Computed values

With DFT (PBEsol), we obtain for the (10-10) face of Ru5Ir in P-62m, no. 189 (4.0 Å slab) (remark: doubtful) a near-Fermi-level density of states (DOS, window half-width ≈ 0.2 eV) of 1.556 states/eV per atom.
With DFT (PBEsol), we obtain for the (100) face of TaMoO4 in Cmmm, no. 65 (13.9 Å slab) a near-Fermi-level density of states (DOS, window half-width ≈ 0.2 eV) of 0.474 states/eV per atom.